Computed values

Compound & Symmetry & System & Method & Remark & Result \\
\hline
α-quartz silicon(IV) oxide & - & Li–Zr defect pair (Li$_{i}$–Zr$_{Si}$), N↑ − N↓ equivalent to 1 μB at q = 0 and 0 μB at q = -1 & DFT-HSE06 & a lower electronic state was found; such energies were too low in their lab check & vertical photoionization energy (electron release from charge -1) 5.08 eV; vertical emission energy if radiative (hole capture at charge -1) 2.74 eV \\
HfZrO4 & Pc & interstitial N, net spin 0 μB at charge +1 and 1 μB at charge 0 & DD-r²SCAN & a lower electronic state was found; such values missed their lab check & vertical photoionization energy (electron release from charge 0) 5.68 eV \\
monoclinic hafnium dioxide & - & Al–Al defect pair (Al$_{Hf}$–Al$_{Hf}$), μ$_{tot}$(q = -1) = 1 μB, μ$_{tot}$(q = -2) = 0 μB, q = -2 in a metastable atomic configuration & DFT-r2SCAN & one charge is never the lowest (negative U); the host also self-traps holes; such energies were too low in their lab check & vertical photoionization energy (hole release from charge -1) 2.23 eV \\
monoclinic gallia & - & H–vacancy defect pair (H$_{i}$–V$_{Ga}$), Ga site, CN = 4 (O), d$_{avg}$ = 1.84 Å, M = 2 μB (q = +2), 1 μB (q = +1) & DFT-r2SCAN & the same atoms are lower as another defect; the host also self-traps holes; such energies were too low in their lab check & vertical photoionization energy (hole release from charge +2) 2.43 eV \\